Computed values

* Ca₂NiTa₂O₈ in C2/c, no. 15: r²SCAN+U shifted to the HSE06 gap long-wavelength index of refraction 2.01, ε_inf 4.06, 589 nm refractive index 2.05, long-wavelength birefringence 0.045, birefringence at 589 nm 0.046, Abbe no. 38
* YFeAl₅ in P4/mmm, no. 123: r2SCAN volume per atom 17.5 Å3/atom
* Sc2MgRh in Fm-3m: r2SCAN mean atoms-in-molecules (AIM) charge on Sc 1.38 e, mean atoms-in-molecules (AIM) charge on Mg 1.18 e, mean atoms-in-molecules (AIM) charge on Rh -3.94 e
* AgMnF₄ in I4₁md, no. 109: r²SCAN+U average atomic basin volume of silver from Bader analysis 20.1 Å³, average atomic basin volume of manganese from Bader analysis 8.3 Å³, average atomic basin volume of fluorine from Bader analysis 14.3 Å³
* La₈RhCu₂ in C2/m, no. 12: r2SCAN optical absorption per unit volume of a small spherical particle in water between 400 and 700 nm 17 μm²/μm³, optical absorption per unit volume of a small spherical particle in water between 700 and 1350 nm 3.8 μm²/μm³
* TiAg₃Au₁₂ in P4/mmm, no. 123: r2SCAN EFG V_zz (Ti) 1.65 ×10²¹ V/m², Ti quadrupolar asymmetry parameter η_Q 0.00, magnitude of e²qQ/h at the Ti site 9.84 MHz, highest ν_NQR(Ti) 2.11 MHz
* BaMg₉In₃ in C2/m, no. 12: r2SCAN average atomic basin volume of barium from Bader analysis 30.6 Å³, average atomic basin volume of magnesium from Bader analysis 14.2 Å³, average atomic basin volume of indium from Bader analysis 52.3 Å³
* Nb₂W₃Mo₃ in Immm, no. 71: r2SCAN mean atoms-in-molecules (AIM) charge on Nb 0.69 e, mean atoms-in-molecules (AIM) charge on W -0.38 e, mean atoms-in-molecules (AIM) charge on Mo -0.07 e
* Nb₃C₂P in P6₃/mmc, no. 194: r2SCAN lightness in the CIE L*a*b* color space 82, CIELAB a* (+ red, − green) -1, CIELAB b* (+ yellow, − blue) 2, chroma (C*_ab) 3
* Mn2Ti3Sb(PO4)6 in R3: r²SCAN+U NN P–O separation 1.51 angstrom, NN Ti–O separation 1.87 angstrom, NN Mn–O separation 2.17 angstrom, NN Sb–O separation 2.22 angstrom
* Ti₂ReHg in P4/mmm, no. 123: r2SCAN titanium 3d occupation number per atom 2.9, mean energy of the filled titanium 3d states measured from the Fermi level -1.98 eV, rhenium 5d occupation number per atom 6.1, mean energy of the filled rhenium 5d states measured from the Fermi level -2.52 eV, mercury 5d occupation number per atom 9.8, mean energy of the filled mercury 5d states measured from the Fermi level -7.93 eV
* AgTeSe₃ in C2/m, no. 12: HSE06 computed energy gap 0.14 eV
* aluminium titanate in Cmc2₁, no. 36: r²SCAN shifted to the HSE06 gap long-wavelength index of refraction 1.91, ε_inf 3.64, 589 nm refractive index 1.95, long-wavelength birefringence 0.064, birefringence at 589 nm 0.072, Abbe no. 34; vs measured: Al2TiO5 (Cmcm): refractive index 2.06 (at 589 nm, greatest principal value)
* BiCoTeO6 in P-31c: r²SCAN+U NN Co–O separation 1.91 angstrom, NN Te–O separation 1.93 angstrom, NN Bi–O separation 2.37 angstrom
* TaRhIrGa in I-4m2: r2SCAN EFG V_zz (Ta) -8.84 ×10²¹ V/m², Ta quadrupolar asymmetry parameter η_Q 0.00, magnitude of e²qQ/h at the Ta site 678 MHz, highest ν_NQR(Ta) 145 MHz, EFG V_zz (Rh) -2.57 ×10²¹ V/m², Rh quadrupolar asymmetry parameter η_Q 0.00
* CsNa₂AuO₂ in Pnnm, no. 58: r2SCAN cesium 5p occupation number per atom 5.9, band center ε_5p − E_VBM of occupied Cs states -8.45 eV, gold 5d occupation number per atom 9.4, band center ε_5d − E_VBM of occupied Au states -3.31 eV, oxygen 2p occupation number per atom 5.2, band center ε_2p − E_VBM of occupied O states -1.72 eV
* LaScPd₂ in P4/mmm, no. 123: r2SCAN magnitude of e²qQ/h at the Sc site 10.8 MHz, highest ν_NQR(Sc) 2.31 MHz, EFG V_zz (Pd) -1.75 ×10²¹ V/m², Pd quadrupolar asymmetry parameter η_Q 0.00, magnitude of e²qQ/h at the Pd site 27.9 MHz, highest ν_NQR(Pd) 8.36 MHz
* C₁₃H₁₄CuN₂O₆ in P1̄, no. 2: r²SCAN+rVV10 conduction-band effective mass at 4° from [101̄] 8.5 mₑ, effective mass of electrons at an angle of 15° to the crystallographic b axis 45 mₑ
* CaCu3Mn3RuO12 in R-3: r²SCAN+U d ln M/d ln V 1.11, bulk modulus B 202 GPa
* RbLa₉Ir₄O₂₄ in I4/m, no. 87: r2SCAN magnetic moment per atom 0.00 μB per atom
* PdAg4Au7 in P-1: r2SCAN elastic tensor component C45 -1.1 GPa, elastic tensor component C46 12.1 GPa, elastic tensor component C56 -0.5 GPa
* LiEuGe₂ in Pnma, no. 62: r2SCAN PDOS(E_F) of europium 5d orbitals per eV per atom of Eu 0.38, PDOS(E_F) of europium 4f orbitals per eV per atom of Eu 1.31, PDOS(E_F) of germanium 4s orbitals per eV per atom of Ge 0.015, PDOS(E_F) of germanium 4p orbitals per eV per atom of Ge 0.27
* BaPrAlSe₄ in P2₁/m, no. 11: r²SCAN+rVV10 (remark: 4f levels left out) convex hull distance ΔE_hull 12 meV/atom, D_calc 5.16 g/cc
* C₁₄H₂₈N₂O₄ in P1̄, no. 2: HSE06 computed energy gap 4.01 eV